amorphous InGaZnO4 of low density (4.75 g/cm³), O atom (bonded to 1 In, 1 Ga and 1 Zn; 2.89 Å from the defect) at an O vacancy holding one H (charge -1; as H on metal; the missing O was bonded to 2 In and 1 Ga; nearest metals Ga at 1.8 Å, In at 2.2 Å, Zn at 2.7 Å, Ga at 3.0 Å and In at 3.2 Å)
functional: r2SCAN meta-GGA
remark: not checked against measurements; a learned potential made the glass; it may ionize in a larger cell; metals trap two of the electrons, and in HSE06 such forms are almost never as stable as charge +1; without the cell's charged background, about 0.2 eV higher per unit of positive charge; with the core hole its sign may differ
O 1s XPS binding energy shift (initial-state approximation) referenced to the mean of all O sites in the defect-free film: -0.12 eV
change in the atom's initial-state O 1s binding energy on introducing the defect: -0.13 eV